First-principles data

1. A15 Nb3Bi, Pb dopant on a Bi site, 1/8 substitution: DFT (PBEsol) density of electronic states g(E) within roughly 0.4 eV on either side of the Fermi level 0.791 states/eV per atom
2. rhombohedral La2MnIr3 (No. 166), neutral Mn vacancy, supercell of 24 atoms: DFT (PBEsol) density of electronic states g(E) within roughly 0.4 eV on either side of the Fermi level 0.691 states/eV per atom, DOS spin polarization near EF -4.69 %, total spin moment per cell 8.245 μ_B, highest spin moment of any atom 2.813 μ_B